amorphous In-Ga-Zn oxide (In:Ga:Zn = 3:1:2), O atom (of those within 4 Å) whose 1s level changes most at an O vacancy (charge +2) / LAK on r²SCAN geometries (remark: such values missed their lab check; a learned potential made the glass; some sites aren't minima in HSE06; some sites include a lasting rearrangement of the glass) / mean absolute nuclear quadrupole coupling constant C_Q of oxygen-17 across 29 sites 3.27 MHz / smallest magnitude of C_Q = e²qQ/h for ¹⁷O among 29 sites 1.03 MHz / ¹⁷O NMR quadrupolar coupling magnitude abs(C_Q), highest of 29 sites 5.76 MHz / 1σ scatter of absolute ¹⁷O C_Q values over 29 sites 1.12 MHz / mean magnitude of the nuclear quadrupole coupling constant C_Q of ¹⁷O over the 6 sites bonded to 2 In, 1 Ga and 1 Zn 3.09 MHz / average absolute ¹⁷O quadrupole coupling constant C_Q for the 5 sites where O is bonded to 2 In and 2 Zn 2.26 MHz
amorphous multicomponent oxide with In, Ga and Zn cations in a mole ratio of 1:1:4, O atom (of those within 4 Å) whose 1s level changes most at interstitial H (charge -1) / r2SCAN meta-GGA (remark: such values missed their lab check; a learned potential made the glass; some sites include a lasting rearrangement of the glass; most sites probably have a lower form) / average absolute ¹⁷O quadrupole coupling constant C_Q for the 5 sites where O is bonded to 1 In and 3 Zn 2.88 MHz